Within GGA-PBEsol, SnPb3C2Ge2 [Pmm2] is found to have a D(E) averaged from about 0.2 eV below to about 0.2 eV above EF of 0.284 states/eV per atom.
HfZrSbN [P-6m2] was studied in r²SCAN-L, where its D(E) averaged from about 0.2 eV below to about 0.2 eV above EF equals 0.396 states/eV per atom.